- Cs2LiPbBr5 [Cmc21]: r2SCAN+rVV10 theoretical Eg^dir (with SOC) 3.00 eV
- Ni21Si2B6 [Fm-3m]: DFT (r2SCAN) (remark: metallic, and in good metals electrons carry most of the heat) K/G 2.87, longitudinal sound velocity 6.69 km s⁻¹, S-wave velocity VS 3.26 km s⁻¹, Debye sound velocity vD 3.67 km s⁻¹, Debye temperature θD 516 K, amorphous limit of the lattice thermal conductivity 1.6 W/m·K
- BiZnFeO5 [P2_1/c]: r2SCAN+U rate of change of the band gap with pressure 24.4 meV/GPa, theoretical volumetric deformation potential of the energy gap -2.52 eV, theoretical hydrostatic deformation potential of the lowest direct gap (dE/d ln V) -2.47 eV, logarithmic volume derivative of the magnetic moment 0.02, bulk modulus 103 GPa
- Sr3Zn3Ga8 [C2/m]: DFT (r2SCAN) imaginary part of the interband dielectric function at 0.5 eV 94, imaginary part of the interband dielectric function at 0.75 eV 55, imaginary part of the interband dielectric function at 1 eV 42, imaginary part of the interband dielectric function at 1.25 eV 39, imaginary part of the interband dielectric function at 1.5 eV 34, imaginary part of the interband dielectric function at 2 eV 21
- KTlH2Cl4 [I422]: DFT (r2SCAN) average QTAIM atomic volume of K 21.7 Å³, average QTAIM atomic volume of Tl 30.8 Å³, average QTAIM atomic volume of H 2.8 Å³, average QTAIM atomic volume of Cl 33.8 Å³
- AgInZrSe3 [P21/m]: r2SCAN+rVV10 E(VB) − E(VB−1) 0.42 eV
- Sc5Mg2 [I4/mmm]: DFT (r2SCAN) theoretical energy band gap 0.00 eV
- Sr2PtCuP2 [P-6m2]: DFT (r2SCAN) reflectivity (450 nm) 29 %, reflectivity (550 nm) 37 %, reflectivity (633 nm) 33 %, reflectivity (650 nm) 34 %
- LaTiPt2Al [I-4m2]: DFT (r2SCAN) K0 129 GPa
- Sr2BiNbO6 [Pn-3]: DFT (r2SCAN) density ρ 6.38 g/cm³
- Te2Se [Pnnm]: r2SCAN+rVV10 average QTAIM atomic volume of Te 35.4 Å³, average QTAIM atomic volume of Se 26.9 Å³
- Ca2PaP3 [C2/m]: DFT (r2SCAN) E_form -1.48 eV atom⁻¹
- Li2ZnRhF8 [Cmmm]: DFT (r2SCAN) dNN(Rh–F) 1.89 angstrom, dNN(Zn–F) 1.89 angstrom, dNN(Li–F) 1.92 angstrom
- LiRuSn4 [I4/mcm]: DFT (r2SCAN) ε1 at 633 nm 11, ε2 at 633 nm 23
- Zr3Ni4As4 [I-42m]: DFT (r2SCAN) dNN(Ni–As) 2.45 angstrom, dNN(Zr–Ni) 2.50 angstrom
- Cs4ZnO3 [P2_1/c]: r2SCAN+rVV10 G-modulus 10.1 GPa, Young modulus 27.1 GPa, Poisson's ratio σ 0.34, density ρ 5.24 g/cm³, bulk modulus 27.5 GPa, A^U 0.32
- YRhGe2 [R-3m]: DFT (r2SCAN) ρλ figure of merit along the worst transport axis 18.2 ×10⁻¹⁶ Ω m²
- RbH2PO3S [Cm]: hybrid DFT (HSE06) theoretical smallest direct gap 5.96 eV, bandgap calculated with spin–orbit coupling (SOC) 5.90 eV
- CuIn2Ga8 [P4/mmm]: DFT (r2SCAN) E_form 0.06 eV atom⁻¹
- AlOsO4 [I4_1md]: DFT (r2SCAN) net magnetization 0.00 μB per atom
- Pd2PtCu6 [C2/m]: DFT (r2SCAN) K0 179 GPa
- ScPt7P2 [I4/mmm]: DFT (r2SCAN) reflectivity (450 nm) 56 %, reflectivity (550 nm) 56 %, reflectivity (633 nm) 55 %, reflectivity (650 nm) 54 %
- KUBS4 [P2_1/m]: DFT (r2SCAN) hole eff. mass (b direction) 3.1 m₀, hole effective mass along a direction 13° from [101] 34 m₀
- NaLiVBr6 [C2]: r2SCAN+U+rVV10 shifted to the HSE06 gap refractive index n for 589 nm light polarised at 35° to the c axis 2.32, index of refraction along b at a wavelength of 589 nm 2.38, n (λ = 589 nm, E at 36° to a) 2.49